Calculated properties

crystal & symmetry & case & theory & average DOS within approximately ±0.2 eV of the Fermi level [states/eV per atom] \\
\hline
TaS$_2$ (tantalum(IV) sulfide) & - & isolated sheet & PW91+SOC & 0.510 \\
RuNiCuAl$_3$ & P3m1, No. 156 & - & AM05 & 0.513 \\